When Bi on F-terminated diamond(111) is calculated with DFT-r2SCAN, the interface energy is -5.33 J/m2.
When an Y3Si5 contact to AlN(0001) is calculated with DFT-r2SCAN, the interface energy is 1.39 J/m2.
We ran DFT-r2SCAN on a Cu2Sb contact to ZnO(000-1) and found that its interface energy is 0.89 J/m2.
We ran DFT-r2SCAN on a ZrC contact to 6H-SiC(000-1) and found that its interface energy is 1.87 J/m2.
We ran DFT-r2SCAN on a NiSi2 contact to Si(001), with Pd segregation and found that its interface energy is 0.45 J/m2.
We ran DFT-r2SCAN on VSi2 on AlGaN2(000-1) and found that its interface energy is 1.23 J/m2.
We ran DFT-r2SCAN on HfGe2 on InAlAs2(001) and found that its interface energy is -0.16 J/m2.
We ran DFT-r2SCAN on a MgCu2 contact to AlSb(001) and found that its interface energy is 0.74 J/m2.
We ran DFT-r2SCAN on a CoSi contact to AlN(10-10) and found that its interface energy is 2.75 J/m2.
We ran DFT-r2SCAN on an AuPb2 contact to AlSb(110) and found that its interface energy is 0.51 J/m2.
We ran DFT-r2SCAN on a Mo3Si contact to GaAs(001) and found that its interface energy is 1.29 J/m2.
We ran DFT-r2SCAN on CoGa3 on Si(001) and found that its interface energy is 0.86 J/m2.